r2SCAN+rVV10 predicts that a (111)-oriented WTc2Si surface (Fm-3m, #225) has a surface energy γ of 3.33 J m-2.

DFT-PBE predicts that a (101)-oriented Li2SrGe surface (Pmmn, #59) has a surface energy γ of 0.51 J m-2.

r2SCAN+rVV10 gives a (001)-oriented HfSiS4 surface (C2/m, #12) a surface energy γ of 0.13 J m-2.

DFT-r2SCAN predicts that a (201)-oriented TiIrGe surface (Pnma, #62) (remark: perhaps lowered by a distortion) has a surface energy γ of 1.87 J m-2.

DFT-r2SCAN gives a (100)-oriented Ba2PdH surface (Fd-3m, #227) a surface energy γ of 0.36 J m-2.

DFT-PBE predicts that a (010)-oriented BaTh4Ir5 surface (Cmcm, #63) has a surface energy γ of 0.15 J m-2.

DFT-PBE predicts that a (112)-oriented MoSi2-type TaNi2 surface (non-spin-polarized) has a surface energy γ of 2.43 J m-2.

r2SCAN+rVV10 predicts that a (111)-oriented PdTlPbBi surface (Cmc2_1, #36) has a surface energy γ of 0.65 J m-2.

DFT-PBE gives a (110)-oriented Cu3Au-type Pt3Cd surface a surface energy γ of 1.29 J m-2.

DFT-r2SCAN predicts that the (112) surface of La2Ru2Al (Immm) has a surface energy γ of 0.94 J m-2.

DFT-PBE gives a (103)-oriented BaBe2Ge2 surface (I4/mmm, #139) a surface energy γ of 0.50 J m-2.

DFT-r2SCAN predicts that a (11-21)-oriented BaPtP surface (P-6m2, #187) has a surface energy γ of 0.72 J m-2.

r2SCAN+rVV10 gives the (001) face of WGe2 (tungsten digermanide) (I4/mmm, #139) a surface energy γ of 1.98 J m-2.

r2SCAN+rVV10 predicts that a (011)-oriented Ce(NH2)N surface (P-1, #2) has a surface energy γ of 0.74 J m-2.

DFT-r2SCAN predicts that a (110)-oriented Mg3Cu2Sb3 surface (Imm2, #44) has a surface energy γ of 0.76 J m-2.

DFT-r2SCAN gives a (111)-oriented double perovskite Ba2YSbO6 surface a surface energy γ of 1.68 J m-2.